indium bismuthide (InBi) in P-6m2, Ge-for-In substitution (GeIn), substituted fraction x = 1/18 by PBEsol (remark: doubtful: the cells may differ in a second way, such as a distortion that only some of them made, so their differences needn't come from the stated change) -> density of states within about 0.4 eV of the Fermi level 0.508 states/eV per atom
Zr5Te4 in I4/m, Cd-for-Zr substitution (CdZr) (12-fold site), substituted fraction x = 1/15 by r2SCAN -> density of states within about 0.4 eV of the Fermi level 0.549 states/eV per atom
Y3Zn4Al7 in C2/m, Mg-for-Zn substitution (MgZn) (9-fold site), substituted fraction x = 1/12 by HSE06 -> density of states within about 0.4 eV of the Fermi level 0.298 states/eV per atom
As3 Mo3 Rb2 in P-6m2, Rb-site K (site 1 of 2), 1 in every 8 substituted by r2SCAN -> density of states within about 0.4 eV of the Fermi level 0.499 states/eV per atom
ordered Hf1.5Ti0.5Ru in Amm2 by MS0 -> density of states within about 0.4 eV of the Fermi level 0.939 states/eV per atom
ScZr5N6 in C2/m, Hf substituting for Zr (site 3 of 3), 1 in 15 by PBEsol -> density of states within about 0.4 eV of the Fermi level 0.300 states/eV per atom
Ca2Ir3ZnGa4 in P-4m2, Cd-for-Ga substitution (CdGa) (site 2 of 3), substituted fraction x = 1/16 by SG4 -> density of states within about 0.4 eV of the Fermi level 0.455 states/eV per atom
ZrIr2In in P4/mmm by HSEsol -> density of states within about 0.4 eV of the Fermi level 0.270 states/eV per atom
PtPdAgGa in P4mm, neutral Pt-on-Pd antisite, 32-atom cell by PBEsol -> density of states within about 0.4 eV of the Fermi level 0.260 states/eV per atom
Nb10Ge7 in P-31m, neutral Ge vacancy (VGe) (6-fold site), periodic cell with 34 atoms by PBEsol -> density of states within about 0.4 eV of the Fermi level 0.636 states/eV per atom
InNiGe in F-43m by BEEF-vdW -> density of states within about 0.4 eV of the Fermi level 0.378 states/eV per atom
ZrTa2NbN4 in P-6m2, neutral H interstitial, 32-atom cell by HISS -> density of states within about 0.4 eV of the Fermi level 0.169 states/eV per atom